Computed values

| crystal | symmetry | case | functional | remark | result |
|---|---|---|---|---|---|
| α-Al2O3 | R-3c | Sb_Al, charge +2, atom: O with 3 Al at 1.89 to 2.06 Å and 1 Sb at 1.93 Å, 1.9 Å from the defect | r2SCAN | - | ground-state Bader charge of O -1.49 e; Δq_Bader(O) relative to the pristine bulk 0.18 e |
| a free-standing (11-20) film of 16 cation layers cut from wurtzite (P63mc) AlN | - | bare | r2SCAN+rVV10 | not checked against measurements | average cation Bader charge in cation layer 1 from the surface (averaged over both surfaces) 2.35 e; average cation Bader charge in cation layer 2 from the surface (averaged over both surfaces) 2.42 e; average cation Bader charge in cation layer 3 from the surface (averaged over both surfaces) 2.41 e; average cation Bader charge in cation layer 4 from the surface (averaged over both surfaces) 2.42 e; average cation Bader charge in cation layer 5 from the surface (averaged over both surfaces) 2.42 e; average cation Bader charge in cation layer 6 from the surface (averaged over both surfaces) 2.42 e |
| clean Mo(110) | - | O atom (in C5H13O2Si; bonded to C and Si) of reacted Si(nPr)(OMe)3 (split into C5H13O2Si (on Mo) and CH3O (on Mo)), at a coverage of 0.65/nm² | r2SCAN on r2SCAN+rVV10 geometries | other products may be lower | ground-state Bader charge of O -1.39 e; Bader charge on O in the core-hole state, including the charge of the hole -0.80 e; ΔN_Bader of the adsorbate (core-hole state minus ground state, overestimates charge transfer) 0.63 |
| amorphous In-Ga-Zn oxide (In:Ga:Zn = 1:3:2) | - | O atom (bonded to 1 In and 2 Ga; 2.62 Å from the defect) at an O vacancy holding one H (charge -1; as H on metal; the missing O was bonded to 2 In and 1 Ga; nearest metals In at 1.4 Å, In at 1.8 Å, Ga at 2.3 Å, Zn at 3.4 Å and Zn at 3.4 Å) | r2SCAN | not checked against measurements; a learned potential made the glass; metals trap two of the electrons, and in HSE06 such forms are almost never as stable as charge +1; without the cell's charged background, about 0.2 eV higher per unit of positive charge; with the core hole its sign may differ | initial-state O 1s core-level binding energy shift relative to the O average in the defect-free film 0.00 eV; initial-state contribution to the O 1s binding energy shift, referenced to the same atom with no defect present 0.00 eV |
| amorphous MoO3 with 4.1 OH per nm² (a model of molybdenum's native oxide) | - | reaction Mo(NtBu)2(NMe2)2 → Mo(NtBu)2(NMe2)* + NMe2* (Mo(NtBu)2(NMe2)2 = bis(tert-butylimido)bis(dimethylamido)molybdenum), 1.46 nm² cell | rev-vdW-DF2//r2SCAN+rVV10 | r2SCAN+rVV10 missed its lab check on barriers; an electron probably moves on adsorption; from a constrained structure, not a true saddle; one patch of a glass that a learned potential made; the adsorbed molecule is an ion | reaction barrier from the adsorbed state 0.59 eV |
| clean Ru(0001) | - | ordered monolayer of the thiol C7H8S (R-SH → RS* + ½ H2, R = benzyl), coverage 4.54 molecules nm⁻², 2 per surface cell | rev-vdW-DF2 | this kind of calculation missed its lab check; such tilts were far too large | average cant angle of the tails, measured from the surface normal 34.5 degrees |
| polar orthorhombic (Pca21) Hf0.5Zr0.5O2 with Lu on 6.25% of the cation sites and compensating vacancies on 1.56% of the O sites | - | stress-free, one Hf15Zr15Lu2O63 SQS, monodomain, 1 = long axis, 3 = polarization direction with fluorite as the nonpolar reference | r2SCAN+rVV10 | not checked against measurements | piezoelectric stress constant e33 -1.35 C m⁻²; piezoelectric stress constant e31 -1.26 C m⁻²; piezoelectric stress constant e32 -1.51 C m⁻²; piezoelectric stress constant e15 -0.18 C m⁻²; piezoelectric stress constant e24 0.66 C m⁻² |
| the gas-phase dissociative electron attachment e⁻ + SiH2(py) → SiH2⁻ + pyridine | - | py: pyridine | ωB97M-V//ωB97X-D3(BJ) | not checked against measurements | thermochemical onset at 0 K 0.26 eV |
| bixbyite Sc2O3 | - | C_O | HSE06 | a charge may not be stable; the host's gap may be too narrow | E(+4/+3) - E_VBM 2.78 eV; E_CBM - E(+4/+3) 2.94 eV; E(+3/+2) - E_VBM 2.79 eV; E_CBM - E(+3/+2) 2.92 eV |
| oxygen vacancy near the a-HfO2/a-In2O3 interface | - | d = 4.2 Å from interface 2 into a-HfO2, local coordination 3 × Hf, E_F = E_V (a-In2O3), μ ref. O2 molecule | r2SCAN | one site in one model; a lower structure may be missing; not checked against measurements | E_f (q = +2) 1.29 eV |
| a-InGaZnO (In:Ga:Zn = 3:2:1) | - | In atom (bonded to 6 O; to 5 O without the defect; 2.81 Å from the defect) at an O vacancy (charge +2; the missing O was bonded to 3 In and 1 Ga; nearest metals Ga at 2.1 Å, In at 2.3 Å, In at 2.4 Å, In at 2.8 Å and Zn at 2.9 Å) | r2SCAN | such values missed their lab check, which had only other elements; a learned potential made the glass; includes a lasting rearrangement of the glass | indium-115 quadrupolar coupling C_Q 163 MHz; quadrupolar asymmetry parameter η_Q 0.25 |
| amorphous InGaZnO4 with 6.9×10¹⁴ OH/cm² | - | reaction O-H* + Hf(NMe2)4 → O-Hf(NMe2)3* + HNMe2 (first ligand exchange), 1.16 nm² supercell | r2SCAN+rVV10 | a more strongly bound state lies off this path; one patch of a glass that a learned potential made | zero-point vibrational energy (ZPVE) correction to the barrier height, measured from the adsorbed state -0.06 eV; ZPE shift of the initial-state adsorption energy (before reaction) 0.03 eV |
| a-InGaZnO (In:Ga:Zn = 5:1:6) | - | O atom (bonded to 2 In and 1 Ga; 3.05 Å from the defect) at an O vacancy (charge 0; the missing O was bonded to 3 In; nearest metals In at 1.3 Å, In at 2.2 Å, In at 3.0 Å, Zn at 3.3 Å and In at 3.3 Å) | LAK on r2SCAN geometries | such values missed their lab check; a learned potential made the glass; includes a lasting rearrangement of the glass | ¹⁷O NMR quadrupolar coupling parameter C_Q 5.54 MHz |
| gaseous HfHF | - | name: fluorohydridohafnium | ωB97M-V without VV10//ωB97X-D3(BJ) | spin-contaminated | μ_tot 1.41 D |
| (010) 180° domain wall in orthorhombic Pca21 Hf0.750Zr0.250O2 | - | tetragonal distortion of equal sign in both domains, polar layers at the same height, 1 random configuration, cell size 216 sites | r2SCAN on r2SCAN+rVV10 geometries | not checked against measurements | domain wall formation energy per unit area 363 mJ/m²; mean barrier for the wall to move one step, held flat (with oxygen staying in its cation tetrahedron) 64 mJ/m² |
| gas-phase dissociation WCl5(NHMe)⁺ → WCl5⁺ + NHMe | - | - | ωB97M-V//ωB97X-D3(BJ) | not checked against measurements; the ion is at best metastable | 0 K dissociation energy 1.89 eV |
| isolated slab with 3 metal-atom layers built from bulk P21/c HfO2 in the (001) orientation | - | clean surface | one-shot HSE06 on r2SCAN+rVV10 orbitals and geometries | not checked against measurements; it may have no barrier to the lower form; only metastable; the k-mesh can miss a band edge | surface ionization potential on the side where the vacuum level lies higher 8.16 eV; ionisation energy I measured to the lower of the slab's two vacuum levels 7.92 eV; electron affinity referenced to the higher of the slab's two vacuum levels 2.92 eV; electron affinity of the surface with the lower vacuum level 2.68 eV; calculated bandgap energy (counting any surface states) 5.2 eV |
| gas-phase dissociation 4-MeC6H4NH2 → C7H8N (SMILES Cc1ccc([NH])cc1) + H | - | parent molecule: 4-methylaniline | B2GP-PLYP-D3(BJ)//ωB97X-D3(BJ) | not checked against measurements; spin-contaminated | bond dissociation energy at 0 K 3.93 eV |
| surface reaction IrF4_ads → IrF3_ads + F_ads on IrAl(110), Al/Ir termination | - | - | optB88-vdW//rev-vdW-DF2 | this method puts whole depositions too far uphill | ΔE of reaction with adsorbates at infinite separation -0.13 eV |
| clean Ru(0001) vs. SiOCH modelled as methylated a-SiO2 with 2.8 Si-CH3/nm² and 1.4 OH/nm² | - | initial uptake of tricarbonyl(trimethylenemethane)ruthenium after the inhibitor N,N-dimethylaniline (100 Pa; a layer with a one-molecule gap in each cell wherever it stays), precursor gas at 10 Pa | transition-state theory on optB88-vdW//r2SCAN+rVV10 (no better than guessing on published processes) | r2SCAN+rVV10 missed its lab check on sticking probabilities; first steps on ideal surfaces, not a film's selectivity; one patch of a glass that a learned potential made; the limits are for a further step that takes 1 s or no time; the slab may have a lower form; this approach missed its lab check on selectivity; uptake on Ru(0001) may be too high; uptake on SiOCH may be too low | lower limit of log10 of the uptake-rate ratio Ru(0001)/SiOCH at 250 °C 7.5; lower limit of log10 of the uptake-rate ratio Ru(0001)/SiOCH at 350 °C 7.0; log10(uptake rate on Ru(0001) / uptake rate on SiOCH) at 250 °C, upper limit 9.1; log10(uptake rate on Ru(0001) / uptake rate on SiOCH) at 350 °C, upper limit 10.5 |
| gaseous BF(OH2) | - | name: aquafluoroboron | binary-encounter-Bethe (BEB) theory on Hartree-Fock orbitals with an ωB97M-V threshold | not checked against measurements | σ_ion (total, electron impact, 12 eV) 0.188 Å²; σ_ion (total, electron impact, 15 eV) 0.585 Å²; σ_ion (total, electron impact, 20 eV) 1.37 Å²; σ_ion (total, electron impact, 30 eV) 2.93 Å²; σ_ion (total, electron impact, 50 eV) 4.41 Å²; σ_ion (total, electron impact, 70 eV) 4.92 Å² |
| clean (100) surface of TiN | - | tricarbonyl(2,3-dimethylbutadiene)ruthenium adsorbed on a full inhibitor layer of aniline (bound by aniline → C6H6N* + ½ H2; 4.5 per nm²), less one molecule per cell,, surface cell area 1.78 nm² | r2SCAN+rVV10 | not checked against measurements | adsorption energy for molecular (undissociated) adsorption, negative if favorable -0.55 eV |
| Ga-Zn-O in the amorphous phase (Ga:Zn at. ratio 1:1) | - | metal atom (of those within 4 Å) whose 1s level changes most at an O vacancy (charge +2) | HSE06 ΔSCF on r2SCAN geometries | not checked against measurements; a learned potential made the glass; some sites include a lasting rearrangement of the glass | 1σ of the Zn 2p CLS (N = 6 sites with Zn as that atom) 0.48 eV |
| amorphous SiO2 with 4.1 OH per nm² | - | reaction [C2H3O2]* + Ti(NMe2)4 → NMe2* + [C2H3O2]Ti(NMe2)3 (Ti(NMe2)4 = tetrakis(dimethylamido)titanium) at a full inhibitor layer of acetic acid (bound by AcOH + OH* → C2H3O2* + H2O; 3.4 per nm²), less one molecule per cell,, 1.45 nm² cell, gas at 10 Pa | transition-state theory on HSE06-D3(BJ)//r2SCAN+rVV10 | not checked against measurements; an unconfirmed saddle; one patch of a glass that a learned potential made; the separated products may be too high; the slab has a lower form; with estimated vibrations | log₁₀ of the net reaction rate per surface site (s⁻¹) at 150 °C, side reactions ignored -7.9; log₁₀ of the net reaction rate per surface site (s⁻¹) at 250 °C, side reactions ignored -7.6; log₁₀ of the net reaction rate per surface site (s⁻¹) at 350 °C, side reactions ignored -7.4 |
| clean W(110) | - | C atom (bonded to 3 H and C) of intact adsorbed EtCOOH, at a coverage of 0.88/nm² | r2SCAN ΔSCF on r2SCAN+rVV10 geometries | not checked against measurements | C 1s XPS chemical shift from C bound to 3 H and one C in gas-phase CH3CH2COOH, with the work function of the surface before adsorption added -1.44 eV; initial-state part of the C 1s shift (relative to C bonded to 3 H and C in gaseous EtCOOH, after adding the adsorbate-free surface's work function) 0.78 eV; final-state (screening) part of the C 1s shift (relative to C bonded to 3 H and C in gaseous EtCOOH, after adding the adsorbate-free surface's work function) -2.22 eV |
| clean In0.25Ga0.75N (10-10) facet | - | reaction NH3(g) → NH2* + H* (dissociative adsorption; NH2 goes to the Ga atom and H to the N atom) at two bonded surface atoms (bare Ga and bare N), 1.39 nm² supercell | HSE06-D3(BJ)//r2SCAN+rVV10 | not checked against measurements; one random arrangement of the alloy | reactant adsorption energy (negative if bound) -1.59 eV; reaction energy relative to the separated reactants -2.04 eV |
| the gas-phase ion-pair formation e⁻ + Nb(O)Me2 → NbMe2⁺ + O⁻ + e⁻ | - | - | CCSD(T)//ωB97X-D3(BJ) | not checked against measurements; some of this molecule's thresholds have a large triples correction | thermochemical onset at 0 K 13.23 eV |
| gas-phase dissociative electron attachment e⁻ + MoCp(OH) → Mo(OH)⁻ + Cp | - | - | CCSD(T)//ωB97X-D3(BJ) | not checked against measurements; some of this molecule's thresholds have a large triples correction | thermochemical onset at 0 K 3.45 eV |
| SiGe (F-43m) with Bi on 6.25% of the Ge sites (1.5×10²¹ cm⁻³) | - | ordered alloy, periodic array of neutral dopants, at the undoped r2SCAN lattice, no spin-orbit coupling | TASK on r2SCAN geometries | not checked against measurements | host-core-aligned shift of the valence band maximum (VBM) with doping -0.052 eV; band-unfolding weight of the VBM state 99 %; bismuth character of the valence band edge 5.2 %; CBM shift upon doping, with host-core alignment -0.225 eV; unfolded weight at the conduction band edge E_c 80 %; bismuth character of the conduction band edge 10 % |
| antipolar orthorhombic (Pbca) Hf0.5Zr0.5O2 doped with 12.5 cat.% Bi, charge-compensated by oxygen vacancies on 3.12% of the O sites | - | σ = 0, single SQS configuration, Hf14Zr14Bi4O62 | r2SCAN+rVV10 | not checked against measurements | energy relative to the polar orthorhombic Pca2_1 phase -0.9 meV per formula unit |
| otherwise H-covered Si(001)-2×1 | - | band of the rock of SnH3 bonded to Ge (2 modes per cell) at the reacting site after the step SnH4(g) → SnH3* + H* (at the two atoms of one dimer (bare Ge and bare Ge)), 2.4 nm² cell | PBEsol | not checked against measurements; the product may have lower forms | infrared intensity I_⊥ (per cell, field perpendicular to the surface plane) 1.8 km/mol |
| electron-impact fragmentation of WH2F2 gas into the cation WHF2⁺ and the atomic anion H⁻ | - | - | r2SCAN-D4//ωB97X-D3(BJ) | not checked against measurements; a ground state's spin is unsure | thermochemical onset at 0 K 10.45 eV |